Computed values

According to r²SCAN+rVV10, the band of the bend of CH bonded to two C and Ru (mixed with the C-C stretch of CH bonded to two C and Ru; the 3rd highest in wavenumber of 5 such; 2 modes per cell) at the reacting site before the step O-Ru(C5H5)* + H2O → O-Ru(OH)* + CpH (earlier: RuCp2 binds at O-H and loses Cp as CpH) on α-cristobalite SiO$_2$(101) surface with 4.9 single silanol groups per nm² (A$_{cell}$ = 1.6 nm²) has a relative contribution of the named vibration to the band of 77 %.

At the r²SCAN+rVV10 level, the band of the bend of CH bonded to two C and Pt (mixed with the bend of CH bonded to two C and Ir; the 3rd highest in wavenumber of 4 such; 2 modes per cell) at the reacting site after the step Pt(MeCp)Me3 → Pt(MeCp)Me2* + Me* on bare Ir(111) (1.0 nm² cell) (remark: other bonds also changed, which the equation doesn't show; the product may have lower forms) shows a relative contribution of the named vibration to the band of 36 %.

According to r²SCAN+rVV10, the band of the bend of OH bonded to two Al (mixed with the bend of CH bonded to two C and Ru; the highest in wavenumber of 3 such; one mode per cell) at the reacting site after the step Ru(chd)(CO)3 → Ru(chd)(CO)2* + CO (chd = 1,3-cyclohexadiene) on hydroxylated α-Al2O3(0001), with 15.3 bridging OH per nm² (1.4 nm² cell) (remark: the product may have lower forms) has a relative contribution of the named vibration to the band of 44 %.